First-principles data

r2SCAN+rVV10 run on clean Cu2O(111) surface, etch step *Cu + *OH + HBr(g) → *Cu-Br + H2O(g) (HBr turning OH into H2O; once the site has reacted with 1 HBr), 1.24 nm² cell (remark: the surface is metastable, as it has a lower form) finished: interatomic distance between the newly bonded Cu and Br atoms in the product = 2.24 Å